Calculated properties

| Compound | System | Theory | Remark | Result |
|---|---|---|---|---|
| amorphous InGaZnO4 cooled from the melt at 3 K/ps | In atom (with a share of the trapped electrons; neighbours O at 2.19, 2.24, 2.29 and 2.33 Å; H at 1.96 Å; nearest metal In at 2.93 Å; 1.81 Å from the defect) at an O vacancy holding one H (charge -1; as H on metal; the missing O was bonded to 2 In and 1 Zn; nearest metals In at 1.8 Å, In at 1.8 Å, Zn at 2.0 Å, Ga at 3.0 Å and Ga at 3.4 Å) | LAK ΔSCF on r²SCAN geometries | not checked against measurements; a learned potential made the glass; metals trap two of the electrons, and in HSE06 such forms are almost never as stable as charge +1; without the cell's charged background, about 0.2 eV higher per unit of positive charge | core-level In 3d binding-energy shift (relative to its element's mean in the defect-free film) 0.02 eV |
| Lu- and Nb-codoped o-ZrO2 (Pca2₁), Lu at 6.25% and Nb at 6.25% of the cation sublattice | stress-free, one quasi-random Zr28Lu2Nb2O64 cell, uniform polarization reversal through the tetragonal structure | r²SCAN | the same calculation in r2SCAN+rVV10 missed its lab check; real films switch at far lower fields | intrinsic coercive field from the path's steepest slope (forward) 9.1 MV/cm; intrinsic coercive field from the path's steepest slope (backward) 9.0 MV/cm |
| Si3N4 | N PKA, β-Si3N4 structure, on a threefold axis, bonded to 3 Si, 182-atom cell at 0 K, kicked about 3° off the line of one of its bonds, away from that neighbour, 58° from pointing at a bonded neighbour, 92° from the c axis, on a line that passes 1.2 Å from the N atom 2.5 Å ahead, one trajectory after a recoil of 17.2 eV | r²SCAN molecular dynamics | - | distance of the struck atom from its site (at 2.98 fs) 0.45 Å; distance of the struck atom from its site (at 3.78 fs) 0.56 Å; distance of the struck atom from its site (at 5.46 fs) 0.78 Å; distance of the struck atom from its site (at 8.29 fs) 1.11 Å; distance of the struck atom from its site (at 11.5 fs) 1.43 Å; distance of the struck atom from its site (at 17.7 fs) 1.97 Å |
| gaseous GeMeI3 | name: triiodo(methyl)germane | PBE0-D3(BJ)//ωB97X-D3(BJ) | not checked against measurements | vertical ionization energy 8.96 eV; adiabatic ionization energy (the cation is rearranged) 8.79 eV; adiabatic electron affinity 2.04 eV |